First-principles data

crystal & space group & functional & result \\
\hline
KSrAsO4·8H2O & I41md & r2SCAN & mean Bader effective charge Q$_{B}$ of K 0.88 e; mean Bader effective charge Q$_{B}$ of Sr 1.72 e; mean Bader effective charge Q$_{B}$ of H 0.62 e; mean Bader effective charge Q$_{B}$ of As 2.79 e; mean Bader effective charge Q$_{B}$ of O -1.28 e \\
C$_{11}$H$_{11}$NO$_{3}$S & P-1, triclinic & r2SCAN+rVV10 & mean atoms-in-molecules (AIM) basin volume for C 8.8 Å3; mean atoms-in-molecules (AIM) basin volume for H 5.7 Å3; mean atoms-in-molecules (AIM) basin volume for O 16.5 Å3; mean atoms-in-molecules (AIM) basin volume for N 10.7 Å3; mean atoms-in-molecules (AIM) basin volume for S 26.3 Å3 \\
Rh$_{4}$YZr$_{3}$ & R-3m, rhombohedral & r2SCAN & real part of the dielectric function at 633 nm 0.15; optical dielectric constant (imaginary part, 633 nm) 18 \\
Mn$_{2}$O$_{6}$Sc & P-31m, trigonal & r2SCAN+U & real part of the dielectric function at 633 nm 5.5; optical dielectric constant (imaginary part, 633 nm) 1.3 \\